Computed values

Calculations on Cu4O3 (space group I41/amd) (+1.5% uniaxial strain along [100]) with HSE06 yield a magnetic moment of 0.29 μB per atom.

Calculations on ScMnPt2 (space group P4/mmm) (-3.6% biaxial strain in the (001) plane, other dimensions held) with r2SCAN yield a magnetic moment of 0.97 μB per atom.

With r2SCAN, we obtain for CaMg2MnSe4 (space group Fmmm) a magnetic moment of 0.00 μB per atom.

Calculations on Ru3CoAgAl4 (space group Fmm2) (+2.4% biaxial strain parallel to (001)) with PBEsol yield a magnetic moment of 0.24 μB per atom.

With r2SCAN-L, we obtain for SrCo3O4 (space group Cmmm) a magnetic moment of 0.62 μB per atom.

With optPBE-vdW, we obtain for LuCoGaO4 (space group Cm) (at 12 GPa) a magnetic moment of 0.00 μB per atom.

Calculations on Ta2Fe3Co (space group R-3m) (↑↑ spin arrangement) with PBEsol+SOC yield a magnetic moment of 0.51 μB per atom.

Calculations on CoPtAgAl3 (space group I4/mmm) (cell parameters taken from CoNiAgAl3) with PBEsol yield a magnetic moment of 0.12 μB per atom.